{"compound": "non-crystalline Ga-Zn oxide of metal composition Ga:Zn = 1:1", "system": "Ga atom (bonded to 4 O; 3.23 Å from the defect) at interstitial H (charge -1; as a hydroxyl; nearest metals Ga at 2.5 Å, Zn at 2.6 Å, Zn at 2.8 Å, Zn at 2.8 Å and Ga at 3.1 Å)", "method": "r²SCAN", "remark": "such values missed their lab check; a learned potential made the glass; metals trap two of the electrons; includes a lasting rearrangement of the glass", "quadrupole coupling C_Q of ⁷¹Ga [MHz]": 16.0, "field-gradient asymmetry η": 0.47}
{"compound": "cubic Ni₃Si", "space_group": "Pm-3m", "system": "vacancy-mediated W diffusion, substitutional on the Ni site, paired with a Ni vacancy, chemical potentials limited by the elemental phases or spontaneous vacancy formation, competing compounds neglected", "method": "PBEsol on r²SCAN geometries", "remark": "the same calculation in r2SCAN missed its lab check; an upper bound; diffusion in real samples may be far faster", "activation energy of diffusion with equilibrium vacancies (Ni-rich) [eV]": 2.45, "activation energy of diffusion with equilibrium vacancies (Si-rich) [eV]": 1.75}
{"compound": "germanium at the Σ3 (112)[1-10] symmetric tilt grain boundary in fcc iridium", "system": "1 solute atom per 0.72 nm²", "method": "r²SCAN", "remark": "only its sign was checked against measurements", "Rice-Wang change in the work of separation per solute atom (negative if embrittling) (solute left where the cleavage finds it) [eV]": -1.67, "change in the work of separation per area (solute left where the cleavage finds it) [J/m²]": -0.37}
{"compound": "aqueous cleavage of the Ge-Si bond of Ge(OH)-Si at a corner of a ten-atom cage cut from silicon and capped with H, as on a (111) face, with Si elsewhere (a cluster model of SiGe) by water", "system": "+3 explicit H2O, pure H2O, direct, no adduct", "method": "r²SCAN-D4/SMD//B3LYP-D4", "remark": "this method missed its lab check; the change with temperature is unreliable; ωB97M-V's barriers for Ge and SiGe are far above those from measured etch rates", "log10 of the Eyring rate per bond in s⁻¹ (80 °C, in pure water)": -9.5, "log10 of the Eyring rate per bond in s⁻¹ (160 °C, in pure water)": -6.9}
{"compound": "GaN", "system": "F_N–As_N center, spin magnetic moments of 1 and 0 μB in charge states +1 and 0, respectively", "method": "DD-r²SCAN", "remark": "one charge is never the lowest (negative U)", "mass-weighted displacement ΔQ between the charge states (+1/0) [amu^½ Å]": 3.18, "largest displacement of an atom between the charge states (+1/0) [Å]": 0.30}
{"compound": "AlN", "system": "Mg_Al–Li_Al center, charge 0, spin 3/2, about Cs symmetry, nucleus: N with 3 Al at 1.89 to 1.92 Å and 1 Li at 2.12 Å, 3.46 Å from the atom with the most spin, mean of 2 alike", "method": "r²SCAN on HSE06 geometries", "quadrupole coupling eQVzz/h of ¹⁴N [MHz]": 5.11, "net spin on the atom (in its Voronoi cell) [electrons]": 0.685}
{"compound": "reaction Ru(C6H6)(chd)* → Ru(cyclo[CCHCHCHCHCH])(chd)* + H* on Al-terminated RuAl(100) precovered with 14.9 Al per nm²", "system": "1.61 nm² cell, chd: 1,3-cyclohexadiene", "method": "RPBE//rev-vdW-DF2", "remark": "the layer is metastable; it binds differently on the clean surface", "energy of the transition state less that on the clean surface, both relative to the gas [eV]": 0.17}
{"compound": "non-crystalline Ga-Zn oxide of metal composition Ga:Zn = 2:1", "system": "O atom (neighbours Ga at 1.90 Å (which has 4 O), Ga at 1.90 Å (4 O), Ga at 1.95 Å (4 O); 2.37 Å from the defect) at an O vacancy (charge +2; the missing O was bonded to 2 Ga and 2 Zn; nearest metals Ga at 2.2 Å, Zn at 2.4 Å, Ga at 2.4 Å, Zn at 2.7 Å and Zn at 2.8 Å), spectral broadening 1 eV, measured ZnO peak used as the energy calibration standard", "method": "r²SCAN with a full core hole", "remark": "such values missed their lab check; a learned potential made the glass", "onset of the O K-edge absorption (where the cross-section reaches 0.25 Mb) [eV]": 532.35, "centroid of the O K-edge absorption (over 528 to 548 eV) [eV]": 538.76, "peak energy of the O K-edge absorption (1st of 4 peaks) [eV]": 533.6, "peak energy of the O K-edge absorption (2nd of 4 peaks) [eV]": 536.9, "peak energy of the O K-edge absorption (3rd of 4 peaks) [eV]": 538.7, "peak energy of the O K-edge absorption (4th of 4 peaks) [eV]": 540.7}
{"compound": "splitting of CHN(C)CHCHN* into CHCHN* + CHNC* on the mixed cobalt/silicon-terminated CoSi₂(110) surface", "method": "rev-vdW-DF2", "remark": "not checked against measurements; the surface itself rearranges", "reaction energy (each species adsorbed separately) [eV]": -0.40}
{"compound": "a-InGaZnO (In:Ga:Zn = 5:1:6)", "system": "In atom (with a share of the trapped electrons; neighbours O at 2.12, 2.15 and 2.20 Å; nearest metal Zn at 2.60 Å; 1.27 Å from the defect) at an O vacancy (charge 0; the missing O was bonded to 1 In and 2 Zn; nearest metals In at 1.3 Å, Zn at 1.7 Å, Zn at 2.7 Å, Zn at 2.8 Å and Zn at 3.2 Å)", "method": "LAK ΔSCF on r²SCAN geometries", "remark": "not checked against measurements; a learned potential made the glass; includes a lasting rearrangement of the glass", "core-level In 3d binding-energy shift (relative to its element's mean in the defect-free film) [eV]": -0.11}
{"compound": "amorphous InGaZnO4", "system": "O atom (bonded to 1 In, 1 Ga and 1 Zn; 2.84 Å from the defect) at an O vacancy with one H 3.5 Å away (charge -1; as H on metal; the missing O was bonded to 3 In and 1 Zn; the metals nearest to the vacant site are Zn at 1.5 Å, Zn at 1.7 Å, Zn at 1.8 Å, Zn at 2.4 Å and Zn at 3.2 Å)", "method": "LAK on r²SCAN geometries", "remark": "such values missed their lab check; a learned potential made the glass; metals trap two of the electrons, and in HSE06 such forms are almost never as stable as charge +1; includes a lasting rearrangement of the glass", "quadrupole coupling C_Q of ¹⁷O [MHz]": -3.56}
{"compound": "beta-Ga₂O₃", "system": "Zn_Ga, Ga site with 4 O ligands, mean bond length 1.84 Å, net spin moment 2 μB when the charge is +1 and 1 μB when it is 0, metastable geometry at charge 0", "method": "DD-r²SCAN", "remark": "such values missed their lab check", "emission width at 0 K (electron capture at charge +1) [eV]": 0.61}
{"compound": "ordered Hf₀.₅Zr₀.₅O₂", "space_group": "Pc", "system": "Ta_Hf–N_O center, orthorhombic (polar), (001) planes occupied alternately by Hf and Zr, defect charge -2, O site with CN = 4, C1 local symmetry", "method": "HSE06 at r²SCAN's lattice", "bond length N-Ta (at the defect) [Å]": 1.974}
{"compound": "atomic Al adsorbed on Al/Co-terminated CoAl(110) precovered with 14.3 Al per nm²", "system": "surface cell area 0.91 nm²", "method": "r²SCAN+rVV10//rev-vdW-DF2", "remark": "the same calculation in rev-vdW-DF2 missed its lab check on clean surfaces; the slab's lower magnetic state isn't used", "formation energy (against Al(s)) [eV]": 0.00, "change in adsorption energy from the clean surface (positive if weaker) [eV]": 0.54}
{"compound": "non-crystalline In-Ga oxide of metal composition In:Ga = 1:2", "system": "In atom (bonded to 5 O; 3.53 Å from the defect) at interstitial H (charge -1; as H on metal; nearest metals Ga at 1.5 Å, Ga at 2.8 Å, Ga at 3.0 Å, Ga at 3.3 Å and In at 3.4 Å)", "method": "r²SCAN", "remark": "not checked against measurements; a learned potential made the glass; usually not the lowest form at this charge; without the cell's charged background, about 0.2 eV higher per unit of positive charge; with the core hole its sign may differ", "initial-state In 1s binding-energy shift (relative to its element's mean in the defect-free film) [eV]": -0.23, "initial-state In 1s binding-energy shift (relative to the same atom without the defect) [eV]": -0.17}
{"compound": "cubic W", "space_group": "Pm-3n", "system": "vacancy-mediated Ir diffusion, on the W sublattice, in a pair with one W vacancy", "method": "PBEsol on r²SCAN geometries", "remark": "not checked against measurements", "migration barrier (in all three dimensions) [eV]": 3.40, "top of the highest hop in which the guest moves (above the lowest guest-vacancy pair) [eV]": 3.38, "solute-vacancy binding energy (positive if they attract) [eV]": 0.30}
{"compound": "ZB AlN containing 4.17% beryllium and 4.17% silicon (cation basis)", "system": "zero stress, one Al₄₄Be₂Si₂N₄₈ special quasirandom structure (SQS)", "method": "r²SCAN+rVV10", "effective coordination number of Al": 4.0, "mean bond length of Al [Å]": 1.886, "effective coordination number of Si": 4.0, "mean bond length of Si [Å]": 1.770, "effective coordination number of Be": 3.9, "mean bond length of Be [Å]": 1.822}
{"compound": "reconstructed NH₂- and NH-terminated amorphous Si₃N₄ surface with 5.2 HF/nm² added", "system": "recoil ejection of NH3 from the surface, 0.5899 eV recoil of NH₃ as a whole along the outward surface normal, no covalent bonds to the surface, N 2.21 Å below the highest atom, 1.16 nm² cell, 0 K, single trajectory", "method": "r²SCAN molecular dynamics", "remark": "may be off, as the trajectory didn't conserve energy well; a learned potential made the glass", "magnetic moment within the NH3's atomic spheres (at 181.3 fs) [μB]": 0.00, "magnetic moment within the NH3's atomic spheres (at 214.3 fs) [μB]": 0.00}
{"compound": "an extra Co atom in densified amorphous SiO2", "system": "charge +1, Fermi level at mid-gap, mean over cells' lowest sites", "method": "r²SCAN+rVV10 on r²SCAN geometries", "remark": "not checked against measurements; the glass is a bond-switching model", "solution energy (against bulk Co) [eV]": 2.28, "solution energy (against a free Co atom) [eV]": -2.62}
{"compound": "gaseous SiH2(NMe2)", "system": "name: (dimethylamido)dihydridosilicon", "method": "G0W0@ωB97X-D3(BJ)//ωB97X-D3(BJ)", "remark": "not checked against measurements", "binding energy of occupied level 13 (counted from the highest, with levels of like energy grouped) [eV]": 21.0, "binding energy of occupied level 14 (counted from the highest, with levels of like energy grouped) [eV]": 23.4, "binding energy of occupied level 15 (counted from the highest, with levels of like energy grouped) [eV]": 28.1}
{"compound": "perovskite BaTiO₃:Na,Ta (2 Na_Ba + 2 Ta_Ti per 8 f.u.)", "system": "space group Cm, single quasi-random configuration, relaxed stress-free cell", "method": "r²SCAN+rVV10", "remark": "not checked against measurements", "mean bond length of Ta [Å]": 1.986, "shortest bond of Ta [Å]": 1.957, "effective coordination number of Ta": 6, "largest displacement of Ta from its ideal site [Å]": 0.07, "largest displacement of O from its ideal site [Å]": 0.05}
{"compound": "O-modified Pt(111) surface, 0.25 ML O in fcc hollows, (2×2) periodicity", "system": "etch step HCl(g) → Cl (on 1 Pt) + H (on 1 O) (HCl splitting its H-Cl bond, starting over Pt and O), 1.07 nm² surface cell", "method": "r²SCAN+rVV10", "remark": "not checked against measurements; its electronic state is in doubt", "activation barrier (from the adsorbed state) [eV]": 0.08, "transition-state energy (relative to the separated reactants) [eV]": -0.38, "reverse barrier [eV]": 0.64, "overall barrier (largest rise from any state to a later one) [eV]": 0.08}
{"compound": "Rh at the Σ13 (431)[-111] symmetric tilt grain boundary in bcc Mo", "system": "one solute atom per 1.01 nm²", "method": "r²SCAN", "remark": "not checked against measurements", "free-surface segregation energy from a substitutional site in bulk Mo (negative if bound) (solute at its most stable site on either fracture surface) [eV]": -1.31}
{"compound": "ZnO", "system": "P_O, charge state 0, Cs symmetry", "method": "r²SCAN", "remark": "may depend on the cell's size and k-points", "mean distance from P to 4 Zn neighbours (for the defect's P) [Å]": 2.252, "net spin moment [μB]": 1}